Simulation summary

We ran r2SCAN on the (110) surface of Pd2Ag2Al (space group I4/mmm) (8.2 Å film) and found that its surface energy is 1.30 J/m2.
We ran PBEsol on a (100) film of Au4SrBa (about 7 Å thick ({11-20} on the underlying hexagonal axes)) and found that its lattice constant a is 7.968 Å, its lattice constant b is 8.264 Å, its mean distance to the nearest neighbour is 2.900 Å and its height between the outermost atoms is 4.767 Å.
When neutral interstitial H in AgGeAsO5 (space group C2/c) (32-atom cell) is calculated with r2SCAN, the largest shift of a host atom is 0.141 Å.
When In3GaAlAsSb4 (space group Pm) is calculated with PET-OMat-S+D3(BJ) (machine-learned potential), the volume is 31.2 Å³/atom.